rutile SnO<sub>2</sub>, aluminum–antimony defect pair (Al<sub>Sn</sub>–Sb<sub>Sn</sub>), charge +1, spin 1/2, about C1 symmetry, nucleus: Sn with 6 O at 2.06 to 2.10 Å, 4.85 Å from the atom with the most spin by r²SCAN on HSE06 geometries (remark: the isotropic part lacks core polarization) => isotropic component of the tin-119 hyperfine tensor 22.7 MHz, anisotropic part (A∥ − a)/2 of the ¹¹⁹Sn hyperfine interaction -0.59 MHz